First-principles data

| Compound | Case | Theory | Remark | Soft-mode fraction of the ionic dielectric constant along c |
|---|---|---|---|---|
| perovskite SrHfO3 supercell of 8 formula units with 1 Sr vacancy and 1 O vacancy | lowest arrangement found, stress-free, space group Pm, pseudocubic axes a ≤ b ≤ c | LDA | the same calculation in r2SCAN+rVV10 missed its lab check | 0.16 |
| anatase TiO2 with 1 Be for Ti and 2 F for O in 16 formula units | lowest arrangement found, stress-free, space group P1, the ideal anatase cell's axes a ≤ b | r²SCAN+rVV10 | this method missed its lab check; the cell is polar, so this may be a frozen ferroelectric's response | 0.19 |
| indium- and chlorine-doped TiO2 anatase (2 In in place of titanium and 2 Cl in place of oxygen in 8 formula units) | lowest arrangement found, stress-free, space group Cm, the ideal anatase cell's axes a ≤ b | r²SCAN+rVV10 | this method missed its lab check; the anatase cell is probably only metastable | 0.16 |
| aluminum-doped TiO2 anatase (2 Al in place of titanium and 1 vacant oxygen site in 16 formula units) | one quasi-random cell, stress-free, space group P1, the ideal anatase cell's axes a ≤ b | r²SCAN+rVV10 | this method missed its lab check | 0.15 |